[PBEsol] NbWSi4 in P21/m, under biaxial strain of +1.2% in the (001) plane: unit cell dimension a = 4.653 angstrom, unit cell dimension b = 4.624 angstrom, lattice parameter c = 7.905 angstrom, ρ = 7.597 g/cm3, mean NN distance = 2.622 angstrom, shortest W–neighbor distance in the first coordination shell = 2.616 angstrom
[PBE] Ga2AlN3 in P3m1, under biaxial strain of +0.5% in the (0001) plane: unit cell dimension a = 3.205 angstrom, lattice parameter c = 15.48 angstrom, ρ = 5.027 g/cm3, mean NN distance = 1.941 angstrom, shortest Ga–neighbor distance in the first coordination shell = 1.959 angstrom, d_max from Ga to its first coordination shell = 1.987 angstrom
[LDA] ferroelectric LiNbO3 in R3c, +1.5% biaxial strain in the (0001) plane: unit cell dimension a = 5.148 angstrom, lattice parameter c = 13.56 angstrom, ρ = 4.732 g/cm3, mean NN distance = 1.920 angstrom, shortest Li–neighbor distance in the first coordination shell = 2.049 angstrom, d_max from Li to its first coordination shell = 2.235 angstrom [expt.: unstrained LiNbO3 (R3c): a = 5.148, c = 13.867 Å (stoichiometric composition); unstrained LiNbO3 (trigonal 3m, R3c): density = 4.64 g/cm³ (single crystal)]
[PBE] Nb3W3Zn4 in Amm2, under biaxial strain of -2.4% in the (010) plane: unit cell dimension a = 3.349 angstrom, unit cell dimension b = 9.774 angstrom, lattice parameter c = 9.357 angstrom, ρ = 11.84 g/cm3, mean NN distance = 2.478 angstrom, shortest Nb–neighbor distance in the first coordination shell = 2.516 angstrom